Simulation summary

We ran DFT (r2SCAN) on PaCo6Si4 [P-6m2] and found that its D(E<sub>F</sub>) is 0.43 per eV per atom.
We ran DFT (r2SCAN) on Y2CoGa4Ge2 [I4/mmm] and found that its D(E<sub>F</sub>) is 0.22 per eV per atom.
When Pd<sub>8</sub>GeP<sub>2</sub> [C2/m] is calculated with DFT (r2SCAN), the D(E<sub>F</sub>) is 0.37 per eV per atom.
When La2Ag3Zn [Pmm2] is calculated with DFT (r2SCAN), the D(E<sub>F</sub>) is 0.67 per eV per atom.
We ran DFT (r2SCAN) on Zr<sub>2</sub>TiAl [Fm-3m] and found that its D(E<sub>F</sub>) is 0.76 per eV per atom.
When EuRuGa [P4/nmm] is calculated with DFT (r2SCAN), the D(E<sub>F</sub>) is 1.11 per eV per atom.
We ran DFT (r2SCAN) on Sr3Pd8Pt [R-3m] and found that its D(E<sub>F</sub>) is 0.73 per eV per atom.
When Ag<sub>4</sub>TeF<sub>10</sub> [I4/m] is calculated with DFT (r2SCAN), the D(E<sub>F</sub>) is 0.34 per eV per atom.